DFT results

formula & case & theory & remark & ⁷¹Ga quadrupole coupling C_Q (eQV_zz/h) [MHz] \\
\hline
amorphous 5:1:3 indium-gallium-zinc oxide & Ga atom (bonded to 4 O; 2.95 Å from the defect) at interstitial H (charge -1; as a hydroxyl; nearest metals Zn at 2.5 Å, Zn at 2.6 Å, Zn at 2.6 Å, In at 2.9 Å and In at 2.9 Å) & LAK on r²SCAN geometries & such values missed their lab check; a learned potential made the glass; metals trap two of the electrons, and in HSE06 such forms are almost never as stable as charge +1; includes a lasting rearrangement of the glass & -12.7 \\